First-principles data

[r2SCAN] Zr3NiC (space group #63): mean Bader charge (Zr) = 1.38 e, mean Bader charge (Ni) = -1.95 e, mean Bader charge (C) = -2.21 e
[r2SCAN] WO3 (space group #204): mean Bader charge (W) = 3.25 e, mean Bader charge (O) = -1.08 e
[r2SCAN] Cs2RbCdF6 (space group #225): mean Bader charge (Cs) = 0.93 e, mean Bader charge (Rb) = 0.91 e, mean Bader charge (Cd) = 1.63 e, mean Bader charge (F) = -0.73 e
[r2SCAN] Zn3GaAl (space group P63mc): mean Bader charge (Zn) = -0.12 e, mean Bader charge (Ga) = -0.07 e, mean Bader charge (Al) = 0.43 e
[r²SCAN+rVV10] ThPu2Se3 (space group C2/m): mean Bader charge (Th) = 1.75 e, mean Bader charge (Pu) = 1.36 e, mean Bader charge (Se) = -1.49 e
[r2SCAN] LaAlGe (space group #187): mean Bader charge (La) = 1.34 e, mean Bader charge (Al) = 0.94 e, mean Bader charge (Ge) = -2.28 e
[r2SCAN] Ba3PoO6 (space group #14): mean Bader charge (Ba) = 1.59 e, mean Bader charge (Po) = 2.96 e, mean Bader charge (O) = -1.29 e
[r²SCAN+rVV10] C10H18FN7STe (space group P-1): mean Bader charge (C) = 0.52 e, mean Bader charge (H) = 0.06 e, mean Bader charge (N) = -1.27 e, mean Bader charge (Te) = 1.43 e, mean Bader charge (S) = 1.95 e, mean Bader charge (F) = -0.78 e
[r2SCAN] Gd2W3O12 (space group Pbcn): mean Bader charge (Gd) = 2.31 e, mean Bader charge (W) = 2.99 e, mean Bader charge (O) = -1.13 e
[r2SCAN] Ti5NbSb2 (space group P-4m2): mean Bader charge (Ti) = 0.73 e, mean Bader charge (Nb) = -0.32 e, mean Bader charge (Sb) = -1.67 e
[r2SCAN] Pd6AlSb2 (space group P-62m): mean Bader charge (Pd) = -0.48 e, mean Bader charge (Al) = 1.91 e, mean Bader charge (Sb) = 0.49 e
[r²SCAN+rVV10] C16H38Cl2CuN6O8 (space group #2): mean Bader charge (N) = -1.11 e, mean Bader charge (H) = 0.07 e, mean Bader charge (Cu) = 1.04 e, mean Bader charge (C) = 0.29 e, mean Bader charge (O) = -1.06 e, mean Bader charge (Cl) = 3.32 e
[r2SCAN] Zr4MnBi (space group Pnma): mean Bader charge (Zr) = 0.87 e, mean Bader charge (Mn) = -1.83 e, mean Bader charge (Bi) = -1.64 e
[r2SCAN] La2WO6 (space group #15): mean Bader charge (La) = 2.20 e, mean Bader charge (W) = 3.04 e, mean Bader charge (O) = -1.24 e
[r²SCAN+rVV10] Hg2InBi5 (space group Cm): mean Bader charge (Hg) = -0.24 e, mean Bader charge (In) = 0.31 e, mean Bader charge (Bi) = 0.04 e
[r2SCAN] BaIn (space group #51): mean Bader charge (Ba) = 1.08 e, mean Bader charge (In) = -1.08 e